Relaxed structures from a DFT study of an O vacancy near the interface of monoclinic ZrO2(001) on amorphous SiO2

They can include metastable forms and reference structures, such as a clean host or a free molecule. Learned potentials proposed many of the starting structures, and made any amorphous part.

A periodic cell (O177Si39Zr50, charge +2), relaxed in r2SCAN:
266
Lattice="11.5549 0 0 0.1303 11.6515 0 0 0 26.6745" pbc="T T T"
O 2.841 8.634 0.021
O 8.219 8.745 0.016
O 3.562 11.317 0.039
O 10.771 1.793 0.129
O 0.626 4.062 0.153
O 6.566 4.167 0.225
O 1.404 6.708 0.163
O 3.609 5.053 0.323
O 2.911 2.198 0.397
O 9.94 5.464 0.391
O 0.672 9.39 0.614
O 7.614 0.111 0.729
O 5.373 7.133 0.712
Zr 5.814 11.372 0.763
Zr 4.999 3.183 1.096
Zr 3.429 7.036 1.059
Zr 10.154 9.117 1.052
Zr 8.117 4.516 1.243
Zr 0.941 2.228 1.292
Zr 9.298 0.76 1.399
Zr 2.476 10.181 1.502
Zr 0.246 5.58 1.627
Zr 6.904 7.954 1.579
O 1.298 0.294 1.774
O 8.533 2.683 1.813
O 10.889 7.409 2.027
O 6.075 9.729 1.957
O 5.591 1.519 2.281
O 7.893 6.224 2.394
O 10.299 10.752 2.417
O 0.981 3.796 2.638
O 3.356 8.479 2.568
O 6.429 4.056 2.738
O 2.064 6.184 2.711
O 8.759 8.709 2.709
O 4.069 11.082 2.693
O 10.998 1.723 2.769
O 3.661 3.069 2.916
O 10.395 5.106 3.128
O 8.272 0.567 3.299
O 1.359 9.836 3.31
O 5.964 7.594 3.432
Zr 7.248 2.322 3.675
Zr 9.624 7.032 3.723
Zr 0.425 11.649 3.711
Zr 4.975 9.444 3.772
Zr 4.062 1.169 3.901
Zr 2.646 4.538 3.913
Zr 6.411 5.718 4.144
Zr 8.784 10.393 4.113
Zr 10.941 3.36 4.189
Zr 1.834 8.011 4.178
O 2.036 0.881 4.348
O 4.395 5.403 4.43
O 8.96 3.038 4.53
O 6.774 10.07 4.503
O 11.395 7.541 4.59
O 5.896 1.357 4.967
O 8.308 5.994 5.082
O 10.668 10.658 5.06
O 1.282 3.691 5.184
O 3.716 8.334 5.156
O 4.458 10.853 5.326
O 11.325 1.483 5.38
O 6.697 3.819 5.369
O 2.126 6.128 5.44
O 9.099 8.453 5.376
O 3.622 2.323 5.697
O 10.572 4.484 5.941
O 1.406 9.067 5.908
O 8.37 11.433 5.92
O 6.025 6.667 6.025
Zr 1.66 1.777 6.339
Zr 6.358 11.066 6.334
Zr 8.558 4.107 6.392
Zr 3.999 6.435 6.424
Zr 10.964 8.701 6.397
Zr 9.997 0.438 6.748
Zr 5.365 2.811 6.706
Zr 7.768 7.43 6.8
Zr 3.173 9.762 6.761
Zr 0.76 5.138 6.862
O 2.236 11.591 7.047
O 6.799 9.226 7.132
O 9.095 2.296 7.182
O 4.454 4.618 7.181
O 11.441 6.952 7.294
O 6.236 1.099 7.634
O 1.652 3.403 7.747
O 10.973 10.379 7.661
O 8.627 5.734 7.767
O 4.036 8.045 7.777
O 0.128 1.291 7.998
O 7.077 3.663 8.013
O 4.838 10.616 7.953
O 2.478 5.97 8.074
O 9.429 8.276 8.057
O 8.855 0.091 8.516
O 4.218 2.434 8.469
O 2.013 9.397 8.495
O 11.21 4.759 8.648
O 6.693 7.105 8.691
Zr 7.973 1.909 8.958
Zr 3.34 4.267 9.03
Zr 5.707 8.9 9.005
Zr 1.101 11.217 8.951
Zr 10.284 6.603 9.149
Zr 4.699 0.634 9.313
Zr 0.136 2.932 9.431
Zr 9.425 9.934 9.402
Zr 7.142 5.277 9.469
Zr 2.484 7.648 9.503
O 2.711 0.254 9.732
O 7.434 9.609 9.791
O 5.132 4.922 9.917
O 9.699 2.424 9.953
O 0.511 7.181 9.971
O 11.31 10.258 10.234
O 6.589 0.893 10.267
O 2.011 3.238 10.357
O 9.008 5.416 10.394
O 4.424 7.834 10.427
O 0.462 1.031 10.618
O 7.385 3.341 10.579
O 5.158 10.345 10.557
O 2.848 5.674 10.665
O 9.741 8.012 10.772
O 4.31 1.69 11.091
O 2.085 8.983 11.119
O 8.984 11.121 11.148
O 11.3 3.925 11.301
Zr 2.302 1.266 11.635
O 6.737 6.23 11.58
Zr 9.249 3.688 11.67
Zr 4.723 5.994 11.695
Zr 7.073 10.61 11.671
Zr 6.132 2.272 11.838
Zr 11.615 8.385 11.77
Zr 10.64 0.062 11.889
Zr 3.837 9.589 11.952
Zr 1.536 4.672 12.077
O 2.992 11.273 12.413
O 4.995 3.922 12.533
O 7.56 8.923 12.479
O 1.429 6.976 12.572
Zr 8.392 7.166 12.569
O 10.964 9.974 12.721
O 7.207 0.747 12.927
O 9.64 1.723 12.906
O 2.539 2.972 12.965
O 7.614 3.156 13.12
O 9.379 5.062 13.133
O 3.96 7.827 13.06
O 5.435 10.682 13.127
O 0.616 0.646 13.243
O 3.259 5.494 13.302
O 10.501 7.205 13.28
Si 4.012 3.201 13.642
Si 2.667 6.979 13.617
O 4.721 1.659 13.697
Si 8.231 1.777 13.733
O 0.424 4.889 13.669
Si 10.632 5.695 13.978
Si 4.964 0.093 14.306
O 1.474 9.857 14.279
O 7.978 7.065 14.523
Si 0.713 11.33 14.535
O 4.09 3.791 15.102
O 2.183 7.436 15.089
O 3.844 11.146 15.096
O 10.75 11.064 15.102
O 8.131 1.716 15.349
O 6.075 0.249 15.449
O 10.448 5.483 15.558
Si 1.499 8.831 15.562
O 1.402 0.309 15.798
O 8.916 9.171 15.757
Si 8.165 7.731 15.986
O 11.511 8.711 16.01
Si 10.336 9.845 16.11
Si 6.84 1.363 16.325
Si 2.826 11.133 16.34
O 5.924 2.681 16.615
Si 4.558 3.572 16.629
O 2.403 9.594 16.677
O 6.761 7.887 16.752
Si 10.269 5.882 17.105
O 9.003 6.87 17.089
O 3.309 2.824 17.323
O 4.756 5.04 17.264
O 3.306 0.197 17.634
O 10.293 10.439 17.594
O 7.21 0.685 17.738
O 11.563 6.675 17.651
O 4.476 7.683 17.778
O 10.096 4.614 18.128
O 2.439 6.001 18.14
Si 5.941 8.357 18.055
O 6.175 9.954 18.093
Si 4.031 6.168 18.186
Si 2.92 1.62 18.315
O 1.353 1.622 18.679
Si 1.061 6.449 18.842
Si 6.997 11.152 18.816
Si 10.05 10.679 19.161
O 8.442 10.71 19.436
O 10.653 0.406 19.569
O 3.865 1.78 19.597
Si 10.682 4.388 19.645
O 6.303 7.838 19.578
O 4.506 5.915 19.715
O 1.277 7.812 19.668
O 0.462 5.298 19.813
Si 0.268 1.471 19.878
O 11.068 2.88 20.03
O 10.78 9.493 20.004
O 5.981 11.639 19.978
O 7 5.504 20.432
Si 5.783 6.565 20.446
Si 0.692 9.032 20.526
O 1.777 10.251 20.465
Si 4.729 0.928 20.65
O 9.564 4.847 20.714
O 1.1 1.032 21.224
O 5.602 2.032 21.429
Si 8.179 5.097 21.45
O 3.62 0.099 21.536
Si 2.158 11.385 21.577
O 5.306 6.838 22.006
O 0.57 8.589 22.091
O 7.634 3.733 22.183
Si 6.174 3.09 22.465
O 8.382 6.365 22.473
O 5.06 4.276 22.618
O 1.721 10.751 23.034
Si 5.154 5.779 23.233
Si 0.785 9.461 23.43
O 6.249 2.22 23.856
Si 7.743 6.776 23.897
O 10.889 9.911 23.995
O 6.483 5.819 24.146
O 7.294 8.3 24.181
O 3.981 6.009 24.349
O 10.261 0.727 24.421
O 11.499 2.975 24.523
O 3.73 1.274 24.617
O 1.405 8.563 24.627
O 8.408 10.552 24.605
O 2.139 4.347 24.761
O 11.297 5.565 24.782
Si 5.089 2.116 24.929
Si 9.953 10.877 24.86
O 8.785 6.394 25.053
Si 0.609 4.278 25.197
Si 11.319 1.567 25.261
O 4.601 3.604 25.331
Si 7.472 9.441 25.326
Si 3.546 4.819 25.366
O 1.244 0.916 25.596
Si 10.223 6.349 25.699
O 6.123 10.117 25.878
Si 2.846 0.971 25.952
O 10.853 7.824 26.032
Si 1.161 8.23 26.196
O 5.553 1.612 26.403
O 10.149 10.822 26.482

A periodic cell (O177Si39Zr50, charge +1, net moment 1 μB), relaxed in r2SCAN:
266
Lattice="11.5549 0 0 0.1303 11.6515 0 0 0 26.6745" pbc="T T T"
O 3.51 5.172 0.032
O 8.171 8.79 0.03
O 10.705 1.811 0.121
O 0.603 4.068 0.102
O 2.822 8.613 0.051
O 3.536 11.35 0.068
O 1.318 6.721 0.167
O 6.416 4.213 0.287
O 9.895 5.438 0.432
O 2.912 2.25 0.456
O 0.643 9.402 0.605
O 7.594 0.166 0.686
O 5.352 7.176 0.698
Zr 5.801 11.438 0.742
Zr 10.124 9.114 1.047
Zr 3.412 6.932 1.051
Zr 8.019 4.511 1.235
Zr 0.904 2.224 1.261
Zr 4.902 3.229 1.289
Zr 9.274 0.771 1.402
Zr 2.475 10.162 1.518
Zr 0.205 5.577 1.608
Zr 6.869 7.976 1.58
O 1.285 0.299 1.784
O 8.495 2.687 1.814
O 6.046 9.767 1.94
O 10.837 7.409 2.022
O 5.585 1.494 2.334
O 7.861 6.221 2.395
O 10.278 10.756 2.415
O 0.986 3.801 2.592
O 3.352 8.471 2.586
O 1.967 6.25 2.716
O 8.734 8.714 2.718
O 4.023 11.066 2.731
O 10.986 1.734 2.764
O 6.438 4.033 2.804
O 3.647 2.956 3.095
O 10.41 5.117 3.167
O 8.259 0.552 3.299
O 1.329 9.825 3.302
O 5.958 7.605 3.445
Zr 7.253 2.304 3.706
Zr 9.614 7.03 3.72
Zr 0.413 11.648 3.703
Zr 2.68 4.601 3.844
Zr 4.958 9.433 3.768
Zr 4.06 1.103 3.977
Zr 6.401 5.723 4.148
Zr 8.777 10.381 4.113
Zr 10.969 3.362 4.182
Zr 1.836 8.011 4.165
O 2.021 0.825 4.397
O 8.975 3.03 4.541
O 4.403 5.39 4.509
O 6.767 10.07 4.51
O 11.382 7.558 4.587
O 5.923 1.332 5.02
O 8.303 5.981 5.089
O 10.664 10.644 5.062
O 1.315 3.666 5.155
O 3.715 8.322 5.173
O 11.307 1.472 5.378
O 6.703 3.804 5.403
O 2.121 6.128 5.438
O 9.089 8.443 5.387
O 4.459 10.829 5.351
O 3.643 2.18 5.83
O 1.407 9.062 5.919
O 8.375 11.42 5.935
O 10.592 4.464 5.954
O 6.029 6.667 6.045
Zr 1.652 1.755 6.34
Zr 6.364 11.054 6.342
Zr 8.571 4.091 6.391
Zr 3.997 6.416 6.432
Zr 10.971 8.686 6.39
Zr 10.004 0.423 6.743
Zr 5.38 2.787 6.734
Zr 0.782 5.116 6.841
Zr 7.776 7.414 6.802
Zr 3.172 9.744 6.77
O 6.813 9.212 7.148
O 2.222 11.561 7.074
O 9.1 2.279 7.192
O 4.458 4.596 7.2
O 11.449 6.929 7.288
O 6.256 1.078 7.672
O 10.98 10.367 7.668
O 1.669 3.392 7.754
O 8.643 5.72 7.778
O 4.047 8.035 7.798
O 0.133 1.285 8.004
O 7.098 3.65 8.035
O 4.848 10.604 7.968
O 2.488 5.962 8.079
O 9.447 8.259 8.069
O 8.873 0.079 8.533
O 4.272 2.439 8.539
O 2.018 9.376 8.514
O 11.226 4.744 8.654
O 6.709 7.09 8.709
Zr 1.114 11.204 8.949
Zr 7.989 1.894 8.966
Zr 3.355 4.252 9.037
Zr 5.724 8.886 9.008
Zr 10.307 6.582 9.141
Zr 4.725 0.615 9.328
Zr 0.155 2.921 9.431
Zr 9.445 9.922 9.398
Zr 7.16 5.26 9.474
Zr 2.506 7.632 9.504
O 2.729 0.238 9.741
O 7.455 9.596 9.798
O 5.149 4.919 9.929
O 9.719 2.417 9.963
O 0.53 7.168 9.974
O 11.326 10.232 10.243
O 6.617 0.869 10.291
O 2.027 3.215 10.367
O 9.023 5.412 10.418
O 4.442 7.814 10.443
O 0.475 1.009 10.619
O 7.402 3.325 10.593
O 5.181 10.324 10.569
O 2.862 5.654 10.676
O 9.759 7.989 10.789
O 4.335 1.653 11.122
O 2.106 8.965 11.134
O 9.01 11.097 11.163
O 11.323 3.917 11.31
Zr 2.32 1.239 11.632
O 6.755 6.21 11.594
Zr 9.272 3.673 11.673
Zr 4.743 5.98 11.7
Zr 7.099 10.583 11.677
Zr 6.158 2.247 11.849
Zr 11.642 8.364 11.771
Zr 10.664 0.035 11.892
Zr 3.857 9.57 11.959
Zr 1.557 4.652 12.085
O 3.022 11.254 12.43
O 5.016 3.896 12.546
Zr 8.437 7.139 12.529
O 7.587 8.891 12.478
O 1.454 6.961 12.584
O 11.005 9.954 12.738
O 7.236 0.721 12.945
O 9.67 1.7 12.913
O 2.557 2.945 12.963
O 7.641 3.132 13.131
O 9.41 5.032 13.148
O 3.984 7.816 13.078
O 5.47 10.653 13.14
O 0.651 0.641 13.239
O 3.284 5.481 13.315
O 10.54 7.177 13.28
Si 4.028 3.162 13.638
Si 2.692 6.965 13.628
O 4.749 1.63 13.712
Si 8.262 1.755 13.738
O 0.455 4.869 13.69
Si 10.659 5.673 13.992
Si 5.002 0.066 14.315
O 1.514 9.86 14.295
O 8.057 7.045 14.501
Si 0.761 11.336 14.535
O 4.062 3.735 15.104
O 2.211 7.435 15.101
O 3.891 11.109 15.114
O 10.799 11.079 15.111
O 8.168 1.699 15.357
O 6.11 0.236 15.463
O 10.474 5.462 15.578
Si 1.53 8.832 15.573
O 8.955 9.191 15.723
O 1.457 0.323 15.792
Si 8.228 7.737 15.946
O 11.54 8.714 16.016
Si 10.371 9.855 16.103
Si 6.871 1.359 16.326
Si 2.865 11.132 16.348
O 5.957 2.685 16.593
Si 4.588 3.57 16.614
O 6.804 7.881 16.678
O 2.42 9.601 16.699
Si 10.314 5.897 17.118
O 9.072 6.919 17.082
O 4.797 5.067 17.171
O 3.369 2.848 17.384
O 3.354 0.209 17.633
O 0.084 6.658 17.639
O 10.312 10.444 17.59
O 7.231 0.705 17.756
O 4.537 7.699 17.753
Si 6.015 8.357 17.994
O 6.249 9.953 18.038
Si 4.112 6.174 18.144
O 10.111 4.664 18.184
O 2.52 6.016 18.163
Si 2.972 1.62 18.342
O 1.402 1.618 18.692
Si 1.128 6.45 18.843
Si 7.031 11.147 18.809
Si 10.086 10.685 19.159
O 8.478 10.723 19.439
O 6.434 7.819 19.489
O 10.696 0.409 19.566
O 3.906 1.754 19.633
O 4.67 5.867 19.631
Si 10.739 4.406 19.682
O 1.313 7.819 19.668
O 0.539 5.293 19.811
Si 0.311 1.472 19.887
O 11.113 2.883 20.023
O 10.816 9.496 19.996
O 5.983 11.572 19.967
O 7.163 5.519 20.423
Si 5.926 6.551 20.369
Si 0.723 9.033 20.531
O 1.809 10.251 20.479
Si 4.774 0.888 20.674
O 9.683 4.862 20.813
O 1.136 1.03 21.235
O 5.705 1.96 21.427
Si 8.268 5.083 21.512
O 3.653 0.08 21.567
Si 2.186 11.379 21.602
O 5.402 6.87 21.893
O 0.587 8.585 22.091
O 7.706 3.697 22.188
Si 6.228 3.068 22.449
O 5.15 4.291 22.42
O 8.416 6.323 22.579
O 1.725 10.743 23.049
Si 5.147 5.78 23.077
Si 0.779 9.452 23.439
O 6.241 2.235 23.862
O 3.86 6.027 24.031
Si 7.682 6.756 23.957
O 10.879 9.903 23.98
O 6.386 5.833 24.112
O 7.272 8.299 24.203
O 10.277 0.708 24.406
O 11.4 2.993 24.499
O 3.701 1.292 24.639
O 1.999 4.418 24.592
O 1.378 8.552 24.641
O 8.404 10.547 24.584
O 11.152 5.574 24.778
Si 5.046 2.193 24.923
Si 9.947 10.868 24.857
O 4.509 3.692 25.011
Si 3.448 4.878 25.113
Si 0.517 4.309 25.152
O 8.629 6.344 25.19
Si 11.277 1.596 25.264
Si 7.443 9.468 25.326
O 1.229 1.03 25.668
Si 10.12 6.352 25.746
O 6.103 10.182 25.847
Si 2.853 1.027 25.997
O 10.739 7.832 26.038
Si 1.177 8.244 26.221
O 5.464 1.719 26.419
O 10.13 10.828 26.477

A periodic cell (O177Si39Zr50), relaxed in r2SCAN:
266
Lattice="11.5549 0 0 0.1303 11.6515 0 0 0 26.6745" pbc="T T T"
O 10.626 1.834 0.104
O 0.567 4.096 0.052
O 2.918 8.637 0.128
O 8.028 8.886 0.111
O 3.492 11.382 0.061
O 1.157 6.778 0.174
O 6.225 4.196 0.293
O 2.83 2.274 0.485
O 9.787 5.344 0.547
O 0.624 9.375 0.496
O 7.532 0.237 0.632
Zr 5.758 11.471 0.676
O 5.443 6.952 0.968
Zr 10.106 9.069 0.99
Zr 3.505 6.758 1.12
Zr 0.831 2.243 1.242
Zr 7.846 4.517 1.22
Zr 9.222 0.78 1.4
Zr 4.807 3.199 1.379
Zr 0.166 5.611 1.589
Zr 2.461 10.164 1.554
Zr 6.883 8.022 1.682
O 1.234 0.309 1.782
O 8.408 2.707 1.801
O 5.925 9.781 1.889
O 10.786 7.417 2.033
O 5.537 1.444 2.373
O 10.229 10.771 2.413
O 7.838 6.198 2.464
O 0.937 3.806 2.565
O 3.351 8.454 2.62
O 1.867 6.324 2.747
O 8.713 8.718 2.73
O 10.933 1.748 2.758
O 6.374 4.029 2.824
O 3.929 11.059 2.777
O 3.617 2.903 3.203
O 10.447 5.162 3.249
O 8.226 0.563 3.293
O 1.272 9.809 3.276
O 6.017 7.678 3.571
Zr 0.244 0 3.682
Zr 7.23 2.311 3.71
Zr 2.691 4.633 3.743
Zr 9.601 7.026 3.74
Zr 4.916 9.438 3.783
Zr 4.037 1.073 4.021
Zr 8.768 10.388 4.106
Zr 10.967 3.379 4.178
Zr 6.39 5.734 4.169
Zr 1.825 8.006 4.159
O 1.982 0.798 4.42
O 8.951 3.049 4.538
O 4.382 5.448 4.487
O 6.744 10.139 4.48
O 11.359 7.59 4.6
O 5.922 1.339 5.056
O 1.308 3.653 5.141
O 8.297 5.981 5.136
O 10.649 10.639 5.069
O 3.7 8.324 5.201
O 11.27 1.469 5.373
O 6.679 3.815 5.412
O 2.099 6.137 5.441
O 9.063 8.451 5.404
O 4.443 10.824 5.376
O 3.633 2.105 5.902
O 1.394 9.073 5.933
O 8.37 11.416 5.948
O 10.584 4.444 5.986
O 6.019 6.632 6.095
Zr 1.626 1.755 6.327
Zr 6.361 11.057 6.338
Zr 8.56 4.091 6.391
Zr 3.977 6.413 6.427
Zr 10.964 8.685 6.388
Zr 9.999 0.421 6.74
Zr 5.372 2.776 6.74
Zr 0.788 5.106 6.817
Zr 7.772 7.404 6.814
Zr 3.155 9.74 6.782
O 6.796 9.2 7.139
O 2.195 11.55 7.089
O 9.08 2.268 7.191
O 4.421 4.575 7.184
O 11.441 6.92 7.291
O 6.261 1.069 7.694
O 10.975 10.368 7.682
O 1.668 3.392 7.757
O 8.646 5.709 7.812
O 4.043 8.029 7.816
O 0.123 1.293 8.005
O 7.091 3.651 8.042
O 4.846 10.602 7.981
O 2.485 5.962 8.089
O 9.448 8.255 8.085
O 2.015 9.369 8.54
O 8.883 0.08 8.555
O 4.296 2.444 8.572
O 11.232 4.743 8.67
O 6.72 7.093 8.737
Zr 1.112 11.205 8.943
Zr 7.989 1.893 8.963
Zr 3.355 4.244 9.034
Zr 5.726 8.883 9.005
Zr 10.322 6.574 9.138
Zr 4.742 0.608 9.331
Zr 0.164 2.923 9.424
Zr 9.461 9.92 9.397
Zr 7.164 5.255 9.482
Zr 2.52 7.622 9.504
O 2.738 0.231 9.739
O 7.467 9.6 9.791
O 5.15 4.922 9.93
O 9.725 2.43 9.959
O 0.544 7.157 9.989
O 6.636 0.852 10.306
O 11.341 10.216 10.258
O 2.033 3.204 10.365
O 9.026 5.43 10.467
O 4.453 7.805 10.455
O 0.477 0.996 10.619
O 7.407 3.319 10.597
O 5.196 10.313 10.58
O 2.867 5.642 10.696
O 9.777 7.979 10.807
O 4.351 1.644 11.127
O 2.123 8.944 11.159
O 9.034 11.067 11.189
O 11.338 3.916 11.323
Zr 2.332 1.219 11.612
O 6.759 6.182 11.607
Zr 9.287 3.661 11.672
Zr 4.753 5.969 11.709
Zr 7.122 10.551 11.68
Zr 0.116 8.339 11.784
Zr 10.692 0.001 11.904
Zr 6.176 2.224 11.851
Zr 3.877 9.551 11.964
Zr 1.568 4.639 12.097
O 3.06 11.246 12.433
Zr 8.484 7.099 12.473
O 7.599 8.841 12.458
O 5.032 3.875 12.573
O 1.484 6.952 12.627
O 11.055 9.93 12.768
O 9.697 1.674 12.916
O 2.564 2.919 12.936
O 7.258 0.695 12.958
O 7.662 3.108 13.13
O 4.019 7.798 13.09
O 0.692 0.64 13.236
O 9.44 4.983 13.178
O 5.507 10.615 13.159
O 3.309 5.464 13.35
O 10.578 7.13 13.275
Si 4.028 3.111 13.622
O 4.781 1.597 13.691
Si 8.289 1.734 13.734
O 0.484 4.844 13.722
Si 2.73 6.954 13.657
Si 10.679 5.637 14.018
Si 5.046 0.049 14.313
O 1.578 9.883 14.326
O 8.166 7.012 14.471
Si 0.827 11.359 14.546
O 3.946 3.582 15.121
O 2.282 7.461 15.135
O 3.941 11.105 15.131
O 10.873 11.102 15.134
O 8.207 1.698 15.359
O 6.142 0.248 15.472
O 10.499 5.422 15.616
Si 1.603 8.86 15.604
O 9.04 9.201 15.67
O 1.524 0.369 15.795
Si 8.33 7.739 15.888
O 11.613 8.73 16.053
Si 10.438 9.866 16.104
Si 6.898 1.386 16.319
Si 2.925 11.178 16.367
O 5.995 2.731 16.544
Si 4.608 3.591 16.58
O 6.876 7.896 16.557
O 2.47 9.651 16.738
O 4.791 5.154 16.934
O 9.17 6.973 17.076
Si 10.378 5.904 17.15
O 3.487 2.945 17.541
O 3.438 0.285 17.627
O 0.21 6.597 17.617
O 10.332 10.444 17.594
O 4.643 7.74 17.738
O 7.233 0.761 17.771
Si 6.145 8.368 17.9
O 6.369 9.961 17.974
Si 4.242 6.192 18.056
O 10.131 4.741 18.296
O 2.66 6.06 18.264
Si 3.075 1.661 18.414
O 1.501 1.647 18.75
Si 7.081 11.164 18.795
Si 1.22 6.447 18.862
Si 10.135 10.709 19.162
O 6.686 7.772 19.325
O 5.007 5.738 19.405
O 8.53 10.788 19.445
O 10.783 0.419 19.55
O 3.995 1.733 19.722
O 1.318 7.831 19.673
Si 10.818 4.432 19.765
O 0.641 5.288 19.834
Si 0.386 1.481 19.919
O 5.997 11.491 19.95
O 11.176 2.889 20.041
O 10.836 9.513 20.012
Si 6.187 6.5 20.193
O 7.438 5.518 20.416
O 1.83 10.241 20.507
Si 0.735 9.032 20.556
Si 4.84 0.807 20.732
O 9.855 4.858 20.999
O 1.188 1.016 21.274
O 5.834 1.778 21.542
O 3.695 0.013 21.602
Si 8.39 5.03 21.626
O 5.54 6.876 21.643
Si 2.22 11.348 21.643
O 5.256 4.254 22.118
O 0.588 8.576 22.11
O 7.783 3.612 22.196
Si 6.277 3.032 22.433
Si 5.106 5.753 22.73
O 8.389 6.188 22.787
O 1.759 10.702 23.082
O 3.632 5.922 23.319
Si 0.8 9.418 23.476
O 6.121 2.452 23.947
O 6.106 5.851 23.998
O 10.922 9.891 24.035
Si 7.503 6.624 24.089
O 7.238 8.197 24.32
O 10.235 0.686 24.398
O 1.746 4.688 24.423
O 11.359 2.983 24.472
O 3.588 1.389 24.631
O 1.403 8.478 24.649
O 8.407 10.457 24.55
Si 3.26 5.142 24.7
O 10.822 5.509 24.815
Si 4.865 2.387 24.944
Si 9.931 10.839 24.866
O 4.192 3.844 24.965
Si 0.359 4.364 25.119
Si 11.217 1.601 25.257
Si 7.393 9.461 25.344
O 8.258 6.051 25.413
O 1.162 1.04 25.689
Si 9.817 6.245 25.845
O 6.053 10.248 25.757
Si 2.792 1.061 26.011
O 3.48 6.038 25.983
O 10.241 7.767 26.054
Si 1.417 8.267 26.251
O 5.298 1.81 26.41
O 10.077 10.838 26.486
